Calculated properties

compound  system  method  nearest surface Ir distance from adsorbate C [Å]  nearest surface Ir distance from adsorbate O [Å]  d(C–H) in the adsorbate [Å]  d(C–O) in the adsorbate [Å]
HCHO adsorbed on the (111) surface of iridium precovered with 1.9 hfac per nm²  1.61 nm² cell, hfac: hexafluoroacetylacetonate  rev-vdW-DF2  2.11  2.17  1.10  1.42